First-principles data

| crystal | space group | functional | hole mass (in the ab plane) [m_e] | hole mass (along c) [m_e] |
|---|---|---|---|---|
| SnRb2Te3O12 | R-3m | DFT-r2SCAN | 4.9 | 2.3 |